LAK on r2SCAN geometries run on amorphous phase of InGaZnO4 (3 K/ps quench), O atom (bonded to 2 In and 1 Ga; 2.77 Å from the defect) at an O vacancy holding one H (charge +1; as H on metal; the missing O was bonded to 2 In and 1 Ga; nearest metals Ga at 1.8 Å, In at 2.0 Å, In at 2.4 Å, Zn at 3.2 Å and Zn at 3.3 Å) (remark: such values missed their lab check; a learned potential made the glass) finished: C_Q(¹⁷O) = 3.94 MHz